## Ca₂MnBr₆ (C2/m), nanosheet, 2L
HSE06 hybrid DFT results
CBM depth below vacuum: 2.9 eV

## (0 1 0) Pb₃S₂Se surface (Immm), slab thickness = 12.0 Å
DFT-LDA results
CBM depth below vacuum: 3.6 eV

## CsRbZn2P2 (P-3m1), (11-20) surface, 6.1 Å film
HSE06 hybrid DFT results
CBM depth below vacuum: 2.1 eV

## LiCaGaN2 (P21/c), (010) surface, 6.9 Å film
DFT (PBEsol) results
CBM depth below vacuum: 2.3 eV

## (1 1 0) Ca₄ZnO₅ surface (I4), slab thickness = 10.4 Å
r2SCAN meta-GGA results
CBM depth below vacuum: 1.0 eV

## Yb2OS2 (P21/c), (010) surface, 13.4 Å film
DFT (PBEsol) results
remark: 4f levels left out
CBM depth below vacuum: 3.4 eV

## SrSn₂Se₃, slab cut parallel to the (010) plane, roughly 11 angstroms thick, using the ordered phase's crystallographic axes
DFT (PBEsol) results
CBM depth below vacuum: 3.7 eV

## (11-20) ordered In₀.₂₅Al₀.₇₅P₀.₂₅As₀.₇₅ surface (P3m1), slab thickness = 6.1 Å
DFT-LDA results
CBM depth below vacuum: 4.5 eV

## (1 0 0) Mg₂C₃ surface (C2/m), slab thickness = 18.6 Å
mBEEF results
CBM depth below vacuum: 3.1 eV

## (1 0 0) MgHg₂Te₃ surface (Cmc2₁), slab thickness = 13.7 Å
HISS results
CBM depth below vacuum: 4.0 eV

## (11-20) BaGaGeH surface (P3m1), slab thickness = 8.6 Å
HISS+SOC results
CBM depth below vacuum: 2.9 eV

## Ga2SeS (P-3m1), sheet, 2 layers
r²SCAN+D3(BJ) results
CBM depth below vacuum: 3.8 eV

## (1 1 0) rock salt PbPo surface, slab thickness = 9.3 Å
r²SCAN+rVV10 results
CBM depth below vacuum: 4.0 eV

## (0 1 0) PbSnS₂ surface (C2/m), slab thickness = 4.1 Å
WC results
CBM depth below vacuum: 3.2 eV

## CsRb4Br5 (I4/mmm), (110) surface, 3.5 Å film
mBEEF results
CBM depth below vacuum: 1.4 eV

## (10-10) TlNO₂ surface (P3₁21), slab thickness = 15.9 Å
DFT (PBEsol) results
CBM depth below vacuum: 3.9 eV